At the PBE0-1/3+SOC level, Mg2SeTe [I-42d] (+1.2% (001) biaxial strain) shows a calculated E_gap of 4.14 eV.
At the AFQMC level, Mg2GeSiAs4 [I-4] shows a cohesive energy (E_coh) of 3.334 eV/atom.